First-principles data

compound	system	method	remark	O K-edge absorption onset at a cross section of 0.25 Mb [eV]	centroid energy of the O K-edge absorption spectrum between 528 and 548 eV [eV]	photon energy at the only peak of the oxygen K-edge X-ray absorption spectrum [eV]
a-InGaZnO4 at a low density of 5.24 g/cm³	mean spectrum of 64 random O atoms, defect-free, 1 eV broadening, energy scale calibrated to ZnO's measured peak	r²SCAN with half a core hole	such values missed their lab check; a learned potential made the glass	531.98	538.85	536.8